Cs2NaCrF6 (Fm-3m, No. 225), (110) slab, film thickness 12.2 Å by HSE06 hybrid DFT => ionization potential 6.66 eV
Mg2Cd3STe4 (Imm2, No. 44), (100) slab, film thickness 4.5 Å by r2SCAN meta-GGA => ionization potential 6.03 eV
CuGa2AsSe2 (Cmc2_1, No. 36), (110) slab, film thickness 11.9 Å by LDA+U => ionization potential 5.02 eV
Hg2Zn3S2Te3 (Imm2, No. 44), (010) slab, film thickness 4.2 Å by AM05 => ionization potential 4.69 eV
BaZnGe (P6_3/mmc, No. 194), (11-20) slab, film thickness 8.8 Å by MS-B86bl => ionization potential 2.81 eV
Hg5S2Se2Te (I-4m2, No. 119), (100) slab, film thickness 6.5 Å by DFT (PBEsol) => ionization potential 5.08 eV
HgZn2S2Se (P3m1, No. 156), (11-20) slab, film thickness 7.9 Å by SCAN+rVV10 => ionization potential 6.06 eV
Mg2C3 (C2/m), (100) surface, 14.0 Å film by r2SCAN meta-GGA => ionization potential 4.06 eV